Computed values

the reaction TiBr4(g) + 7/2 [AlCl3]2(g) + 13/2 H2(g) → Al3Ti(s) + 4 AlBrCl2(g) + 13 HCl(g) by CCSD(T) with measured sublimation enthalpies and rev-vdW-DF2's formation energy of the solid → reaction enthalpy at 298 K 16.76 eV
cleavage of the WOCl₃(C₂H₄)–Cl bond in gas-phase WOCl₄(C₂H₄) by PBE0-D3(BJ)//ωB97X-D3(BJ) (remark: not checked against measurements) → bond dissociation energy at 0 K 2.70 eV
amorphous Ta₂O₅ surface bearing 4.7 OH groups per nm², reaction O-H* + HfI4 → O-HfI3* + HI, 1.27 nm² cell, gas at 10 Pa by transition-state theory on rev-vdW-DF2//r2SCAN+rVV10 (remark: this method missed its lab check on sticking probabilities; one patch of a glass that a learned potential made; the slab has a lower form) → log10 of the reverse rate constant in s⁻¹ (250 °C) 5.5, log10 of the reaction probability per collision (250 °C) 0.0
Mo (Im-3m), step along [0-11] (that of faces tilted towards (100)) on the (211) surface, unreconstructed, one layer high, from the vicinal (411) surface with terraces 4.5 Å wide by LDA on rescaled PBEsol geometries (remark: the same calculation in r2SCAN+rVV10 missed its lab check; depends on the convention for the terraces' area, here their perpendicular projection) → step formation energy per period 420 meV, step formation energy per length 95.4 meV/Å
an isolated pair of neutral Ne and Ba atoms, lowest electronic state found, head-on collision, by centre-of-mass energy by scalar-relativistic PBE0 (remark: not checked against measurements) → distance of closest approach (at 1000 eV) 0.510 Å
S–Sn pair (neutral atoms, isolated), lowest electronic state found, relative to the separate atoms by scalar-relativistic r2SCAN (remark: not checked against measurements) → interaction energy (0.6 Å apart) 865.4 eV, interaction energy (0.7 Å apart) 519.8 eV, interaction energy (0.8 Å apart) 312.7 eV, interaction energy (0.9 Å apart) 194.1 eV, interaction energy (1 Å apart) 124.8 eV, interaction energy (1.1 Å apart) 82.07 eV
the aqueous half-reaction [Cu(C6H4NO2)(H2O)4]⁺ + e⁻ ⇌ [Cu(C6H4NO2)(H2O)] + 3 H2O, ligand, in any protonation state: picolinate by LC-ωPBE-D3(BJ)/SMD//B3LYP-D4 with no outer waters and a literature proton hydration energy (remark: the same calculation in ωB97M-V/SMD missed its lab check; the method's mean absolute error on like measurements is 0.44 V; a structure keeps a stray imaginary mode) → standard reduction potential vs SHE 0.48 V
α-quartz SiO₂(0001) with 9.7 Q2 silanols (OH groups) per nm², etch step (*O)2SiF(OH) + HF(g) + H2O(g) → (*O)SiF2(OH) + *OH + H2O(g) (HF breaking the Si-O back bond, with H2O as the proton's relay), 1.44 nm² cell by rev-vdW-DF2//r2SCAN+rVV10 (remark: not checked against measurements; a better way to the gas may need less) → desorption energy of the gaseous product 0.57 eV
Mg-doped, O-deficient anatase TiO₂ (1 Mg_Ti + 1 V_O in 8 f.u.), lowest arrangement found, stress-free, space group Cm, the ideal anatase cell's axes a ≤ b by r2SCAN+rVV10 (remark: this method missed its lab check; the anatase cell is probably only metastable; the cell is polar, so this may be a frozen ferroelectric's response) → soft-mode frequency along a 185 cm-1, soft-mode frequency along b 52 cm-1, soft-mode frequency along c 352 cm-1, soft-mode share of the ionic permittivity along a 0.15, soft-mode share of the ionic permittivity along b 0.27, soft-mode share of the ionic permittivity along c 0.29
SiClI3 adsorbed on Si-terminated MnP-type RhSi(011) (axes b < a < c) by detailed balance with unit sticking on r2SCAN+rVV10//rev-vdW-DF2 (remark: the same calculation in rev-vdW-DF2 missed its lab check on binding energies; some starts fell apart, so it may be short-lived) → log10 of the desorption rate constant in s⁻¹ (200 °C) 7.4, log10 of the desorption rate constant in s⁻¹ (300 °C) 9.0, log10 of the desorption rate constant in s⁻¹ (400 °C) 10.0
4H-SiC, cobalt at an interstitial site (Coᵢ), 4H polytype, charge +1, spin 1, about C3v symmetry, nucleus: C with 4 Si at 1.89 to 1.95 Å and 1 Co at 2.29 Å, 2.29 Å from the atom with the most spin, mean of 3 alike by PBEsol on HSE06 geometries → isotropic ¹³C hyperfine coupling a 19.7 MHz, axial ¹³C hyperfine coupling b (A∥ = a + 2b) 3.83 MHz, net spin on the atom (in its Voronoi cell) 0.060 electrons
polar orthorhombic (Pca21) ZrO2 with Y on 6.25% of the cation sites and compensating vacancies on 1.56% of the O sites, (001) film at +3% biaxial strain, one quasi-random Zr30Y2O63 cell, single domain, axis 1 the long one and 3 along the polarization as counted from fluorite by LDA (remark: not checked against measurements) → piezoelectric constant d33,f of a clamped film (along its normal) -7.64 pm/V
4-atom Co cluster on the bare ZrN(100) surface, unreacted with the surface by RPBE (remark: the same calculation in r2SCAN+rVV10 missed its lab check) → energy of the heaped or upright form less the flat-lying form -0.38 eV
aqueous cleavage of the Si-B bond of SiH2(OH)-BH3⁻ (a cluster model of boron-doped silicon) by water, 3 further explicit waters, in pure water, direct path with no adduct by PBE0-D3(BJ)/SMD//B3LYP-D4 (remark: this method missed its lab check) → Gibbs energy of the reactant complex relative to the separated reactants (25 °C) 11.4 kJ/mol, Gibbs energy of the first transition state relative to the separated reactants (H transfer, 25 °C) 129.8 kJ/mol, Gibbs energy of the intermediate relative to the separated reactants (with the bond whole, 25 °C) 46.6 kJ/mol, Gibbs energy of the second transition state relative to the separated reactants (Si-O forms and Si-B breaks, 25 °C) 60.4 kJ/mol, Gibbs energy of the product complex relative to the separated reactants (25 °C) -71.4 kJ/mol
orthorhombic Al₃Ni (Pnma), 0.2 at.% excess Ni by PBEsol + dilute-defect thermodynamics (remark: the same calculation in r2SCAN missed its lab check on diffusion in compounds; a lower path may exist) → effective activation energy at 300 °C of diffusion by the Ni vacancy, formation plus migration (along c) 4.47 eV, effective activation energy at 300 °C of diffusion by the Al antisite-vacancy pair, formation plus migration (along c) 7.25 eV, effective activation energy at 300 °C of diffusion by the Ni antisite-vacancy pair, formation plus migration (along c) 2.28 eV
a-InGaZnO₄ (low density, 5.24 g/cc), O atom (bonded to 2 In and 2 Zn; 3.78 Å from the defect) at an O vacancy holding one H (charge -1; as H on metal; the missing O was bonded to 1 In and 2 Zn; nearest metals In at 1.7 Å, Zn at 1.8 Å, Zn at 1.9 Å, Zn at 2.5 Å and Zn at 3.2 Å) by r2SCAN (remark: such values missed their lab check; a learned potential made the glass; metals trap two of the electrons, and in HSE06 such forms are almost never as stable as charge +1) → quadrupole coupling C_Q of ¹⁷O 0.93 MHz, field-gradient asymmetry η 0.72
a-In₂O₃, In atom (neighbours O at 2.08, 2.09, 2.12, 2.28 and 2.38 Å; nearest metal In at 3.29 Å; 4.12 Å from the defect) at an O vacancy (charge +1; the missing O was bonded to 4 In; nearest metals In at 1.9 Å, In at 2.2 Å, In at 2.3 Å, In at 2.6 Å and In at 3.6 Å) by HSE06 on r2SCAN geometries (remark: a learned potential made the glass; it may ionize in a larger cell; this form is never the stable one in HSE06) → net s spin on the atom (in its PAW sphere) 0.007 electrons, net p spin on the atom (in its PAW sphere) 0.000 electrons, net d spin on the atom (in its PAW sphere) 0.001 electrons
gaseous Ru(CO)4(N2), name: tetracarbonyl(dinitrogen)ruthenium by ωB97M-V without VV10//ωB97X-D3(BJ) → dipole moment 1.38 D
one Cr atom on a perfect, vacancy-free 1T-PtS₂ ML sheet (freestanding) by r2SCAN+rVV10 (remark: not checked against measurements; a trap on the path costs more to leave; assumes that the spin changes freely) → barrier to pass through the sheet from where it lands 1.58 eV
amorphous In-Ga oxide (In:Ga = 1:1), O vacancy (charge +1; the missing O was bonded to 1 In and 2 Ga; nearest metals Ga at 1.7 Å, Ga at 1.8 Å, In at 2.5 Å, In at 3.5 Å and In at 3.8 Å) by LAK on r2SCAN geometries (remark: not checked against measurements; a learned potential made the glass; this form is never the stable one in HSE06) → standard deviation of the whole ESR pattern from In, Ga and H hyperfine splittings 59.8 mT, standard deviation of the whole ESR pattern from In, Ga and H hyperfine splittings (without the nucleus that adds most) 25.6 mT, participation ratio of the spin (as a share of a cell of about 180 atoms) 0.044
Si–O bond-breaking reaction of water with Si(OH)₂F-OSiH₃ (a cluster mimicking SiO₂) promoted by aqueous ethane-1,2-diamine, 3 further explicit waters, etchant at 1 mol/L, associative path by LC-ωPBE-D3(BJ)/SMD//B3LYP-D4 (remark: this method missed its lab check; the change with temperature is unreliable) → log10 of the Eyring rate per bond in s⁻¹ (80 °C, 1 mol/L of etchant) 6.1
H adsorbed on Ni/Si-terminated NiSi(010), axes b < a < c, 1.7 H atoms/nm², most stable site by rev-vdW-DF2 → vibrational frequency of H in the fixed host (lowest of three modes) 517 cm⁻¹, vibrational frequency of H in the fixed host (middle of three modes) 558 cm⁻¹, vibrational frequency of H in the fixed host (highest of three modes) 2021 cm⁻¹
Ga vacancy near the interface of Al2O3 on GaN(0001), 3.4 Å into the GaN from interface 1, the Ga face, (0001), of GaN against Al2O3, at a site bonded to 4 N by HSE06 (remark: one site in one model; a metastable level; the defect moves or rebonds away from this site; includes a wider rearrangement of the stack; this method missed its lab check; includes rebonding) → vertical level above valence band of GaN (charge 0 to +1) 0.17 eV, relaxation energy after the vertical transition (charge 0 to +1) 1.22 eV, mass-weighted displacement ΔQ between the charge states (+1/0) 17.4 amu^½ Å
one Sb atom on free-standing pristine monolayer 1H-TaS2, at the transition state for passing through by rev-vdW-DF2 → distance from the sheet's mid-plane 0.87 Å, Bader charge of Sb 0.54 e, Hirshfeld moment of Sb 0.00 μB, net spin moment 0 μB, shortest Sb-S distance 2.38 Å, shortest Sb-Ta distance 2.70 Å
bare Ir(111), C atom (in C6H14NSi; bonded to 3 H and C; one of 4 alike) of reacted SiH3(NiPr2) (split into C6H14NSi (on Ir) and 3 × H (on Ir)), coverage 0.98 per nm² by r2SCAN ΔSCF on r2SCAN+rVV10 geometries (remark: not checked against measurements; other products may be lower; the hole is probably overscreened in this small cell; a charge-transfer final state, so the main line may lie higher) → core-level C 1s binding-energy shift (relative to C bonded to 3 H and C in gaseous SiH3(NiPr2), after adding the adsorbate-free surface's work function) -0.06 eV, final-state (screening) part of the C 1s shift (relative to C bonded to 3 H and C in gaseous SiH3(NiPr2), after adding the adsorbate-free surface's work function) -1.35 eV
Cu3SbSe4 (I-42m), r2SCAN structure by LAK + Boltzmann transport with a constant mean free path (remark: the same calculation in r2SCAN missed its lab check) → ordinary weak-field Hall coefficient at 295 K (negative if electron-like) (field along a) 24.6 ×10⁻¹⁰ m³/C, ordinary weak-field Hall coefficient at 295 K (negative if electron-like) (field along c) -3.88 ×10⁻¹⁰ m³/C, ordinary weak-field Hall coefficient at 295 K (negative if electron-like) (averaged over directions) 15.1 ×10⁻¹⁰ m³/C
the reaction CHCCH* → CHC* + CH* on Al-terminated RuAl(100) by RPBE//rev-vdW-DF2 (remark: not checked against measurements) → reaction energy (each species adsorbed separately) 1.13 eV
freestanding HfO₂ membrane with (101) faces and 8 cation layers, derived from the polar oIII polymorph (Pca2_1), polar axis c, with 4 H2O taken up on each face and 1 × (H⁺ taken off on the positive face and H⁺ added on the negative face) per 36 Å² cell by r2SCAN+rVV10 (remark: not checked against measurements; some molecules are loosely bound and turn easily; sensitive to the arrangement of H; the k-mesh can miss a band edge) → electron affinity (from the bulk band edge, polarization's positive face) 1.60 eV, electron affinity (from the bulk band edge, polarization's negative face) 0.00 eV
gaseous MoH2Cl4, name: tetrachlorodihydridomolybdenum by ωB97M-V without VV10//ωB97X-D3(BJ) → dipole moment 0.42 D
protonolysis reaction TiF₄(g) + HI(g) → TiF₃I(g) + HF(g) by transition-state theory with Eckart tunneling on CCSD(T)//ωB97X-D3(BJ) (remark: the same calculation in ωB97M-V missed its lab check on rates; its basis overbinds saddles with such heavy atoms, so the barrier is probably too low) → log10 of the rate constant in cm³ molecule⁻¹ s⁻¹ (100 °C, high-pressure limit) -21.7, log10 of the rate constant in cm³ molecule⁻¹ s⁻¹ (200 °C, high-pressure limit) -19.8, log10 of the rate constant in cm³ molecule⁻¹ s⁻¹ (300 °C, high-pressure limit) -18.5, log10 of the rate constant in cm³ molecule⁻¹ s⁻¹ (400 °C, high-pressure limit) -17.6
layered Y-doped Pca2₁ ZrO₂, Y on 12.5% of cation sites filling adjacent cation planes ⊥ b in turn, with compensating vacancies on 3.12% of O sites, stress-free, Zr28Y4O62 cell, uniform polarization reversal through the tetragonal structure by LDA (remark: the same calculation in r2SCAN+rVV10 missed its lab check; the polar phase is strongly distorted; includes an atom's hop to another site; real films switch at far lower fields) → intrinsic coercive field from the path's steepest slope (forward) 5.8 MV/cm, intrinsic coercive field from the path's steepest slope (backward) 7.5 MV/cm
pristine W(110), reaction Mo(C6H6)2 → C12H11Mo* + H* (by C-H scission) at a full inhibitor layer of bis(dimethylamino)dimethylsilane (bound by SiMe2(NMe2)2 → SiC4H12N* + C2H6N*; 1.3 per nm²), 1.48 nm² cell by r2SCAN+rVV10 (remark: the inhibitors move aside, over an unknown barrier) → reacting C-H distance at the transition state 1.44 Å, reacting H-W distance at the transition state 2.40 Å, reacting C-W distance at the transition state 2.33 Å